Compound & Case & Method & Remark & Result \\
\hline
Co(0001) with 1.2 Br per nm² on its terrace & etch step *Co + *Br → CoBr(g) (the Co is an adatom, and takes Br from the terrace), 0.84 nm² cell & transition-state theory on r2SCAN+rVV10 & not checked against measurements; the products lie above the transition state & log10 of the rate coefficient for barrier crossing in s⁻¹ at 25 °C 10.4; log10 of the rate coefficient for barrier crossing in s⁻¹ at 250 °C 11.3; log10 of the rate coefficient for barrier crossing in s⁻¹ at 600 °C 11.8 \\
α-cristobalite SiO2(101) with 4.9 single silanols per nm² & reaction O-H* + B2H6 → O-B2H5* + H2 (first ligand exchange), 1.63 nm² cell & transition-state theory on rev-vdW-DF2//r2SCAN+rVV10 & r2SCAN+rVV10 missed its lab check on barriers; a lower path may exist; other bonds change too & log10 of the rate constant in s⁻¹ from the adsorbed state at 300 °C 4.0; log10 of the rate constant in s⁻¹ from the adsorbed state at 400 °C 5.2 \\
otherwise clean Si(001)-2×1 with an in-plane strain of +1.5% & reaction H* + H* → H2(g) (recombinative desorption) at the two atoms of one dimer (Si-H and Si-H), cell cross-section 2.44 nm² parallel to the surface & transition-state theory on rev-vdW-DF2//r2SCAN+rVV10 & r2SCAN+rVV10 missed its lab check on barriers & log10 of the rate coefficient for crossing the barrier, in s⁻¹, at 400 °C -3.3; log10 of the rate coefficient for crossing the barrier, in s⁻¹, at 600 °C 0.5; log10 of the rate coefficient for crossing the barrier, in s⁻¹, at 800 °C 3.0; log10 of the rate coefficient for crossing the barrier, in s⁻¹, at 1000 °C 4.7 \\
β-Si3N4(0001) with 6.0 NH2 and 6.0 NH per nm² & etch step (*N)2SiF2 + HF(g) + iPrOH(g) → (*N)SiF3 + *NH + CH3(CH(CH3)(OH))(g) (HF breaking the Si-N back bond, with iPrOH as the proton's relay; once the site has reacted with 1 HF; the site also has a dative bond to *NH2), 1.50 nm² cell & transition-state theory on r2SCAN+rVV10 & this method missed its lab check on barriers; a lower adsorbed state, with the proton already passed, may exist; a lower path may exist & log10 of the rate constant in s⁻¹ for reaction from the adsorbed state at 25 °C -9.9; log10 of the rate constant in s⁻¹ for reaction from the adsorbed state at 250 °C -0.3; log10 of the rate constant in s⁻¹ for reaction from the adsorbed state at 600 °C 4.9 \\